First-principles data

[LC-ωPBE] Cd6SnO8 (cadmium tin oxide) (space group Fm-3m): computed electronic band gap = 6.62 eV